Calculated properties

| Crystal | Symmetry | Method | Result |
|---|---|---|---|
| BiGe2Te4 | C2/m | r2SCAN+rVV10 | magnetic moment 0.00 μ_B/atom |
| In2Ni2La | #139 | r2SCAN+rVV10 | bulk modulus 96 GPa |
| Rb12O5F2 | #12 | r2SCAN | calculated E_g 1.23 eV |
| Zr2HfN3 | #164 | r2SCAN+rVV10 | density 9.42 g/cm3; E_hull (compound itself excluded from the hull) 39 meV atom⁻¹; crystal binding energy relative to isolated atoms 7.52 eV atom⁻¹; total density of states (TDOS) at E_F 0.31 per eV per atom |